Co2FeSi in Fm-3m, Zn substituting for Fe, 1 in 8 by HSE06 → near-Fermi-level density of states (DOS, window half-width ≈ 0.4 eV) 0.124 states/eV per atom, degree of spin polarisation around EF 82.55 %, total spin magnetic moment of the cell 42 μ_B, highest spin moment of any atom 3.263 μ_B
Rh3Ga4 in R-3m, Ir(Rh) center (14-fold site), substitution level 1/12 by OFR2 → near-Fermi-level density of states (DOS, window half-width ≈ 0.4 eV) 0.439 states/eV per atom
LaScPd2 in P4/mmm by optB88-vdW → near-Fermi-level density of states (DOS, window half-width ≈ 0.4 eV) 0.891 states/eV per atom
Fe6Ga2B in P31m by HSE06 → near-Fermi-level density of states (DOS, window half-width ≈ 0.4 eV) 0.260 states/eV per atom, degree of spin polarisation around EF -40.64 %, highest spin moment of any atom 2.969 μ_B
La6In2NF in Fm-3m, Pb(In) center, substitution level 1/8 by MS-PBEl → near-Fermi-level density of states (DOS, window half-width ≈ 0.4 eV) 0.725 states/eV per atom
ZrTi2V3C6 in C2/m, Mo(Ti) center, substitution level 1/4 by HSE06 → near-Fermi-level density of states (DOS, window half-width ≈ 0.4 eV) 0.325 states/eV per atom
Sc4P3Te in P63/mmc by HSE06 → near-Fermi-level density of states (DOS, window half-width ≈ 0.4 eV) 0.215 states/eV per atom, Voigt–Reuss–Hill shear modulus 65.13 GPa, Young's modulus (Voigt–Reuss–Hill average) 159.1 GPa, C11 176.1 GPa, C12 52.24 GPa, C13 59.86 GPa
Sc4Ir7Ge6 in Im-3m, Ag(Ir) center (6-fold site), 7.14% Ag substitution by OFR2 → near-Fermi-level density of states (DOS, window half-width ≈ 0.4 eV) 0.398 states/eV per atom
Pt9NiSi5 in I-4m2, H(i)⁰ center, 30-site supercell by vdW-DF2 → near-Fermi-level density of states (DOS, window half-width ≈ 0.4 eV) 0.319 states/eV per atom
La6AlBi in P4/mmm by optPBE-vdW → near-Fermi-level density of states (DOS, window half-width ≈ 0.4 eV) 1.297 states/eV per atom
ZrTiV4Ge4 in P4/m by MS-PBEl → near-Fermi-level density of states (DOS, window half-width ≈ 0.4 eV) 0.545 states/eV per atom
MoIr2Co in I4/mmm, Ir(Mo)⁰ center, 32-site supercell by PBEsol → near-Fermi-level density of states (DOS, window half-width ≈ 0.4 eV) 1.006 states/eV per atom, degree of spin polarisation around EF -10.70 %, total spin magnetic moment of the cell 9.309 μ_B, highest spin moment of any atom 1.181 μ_B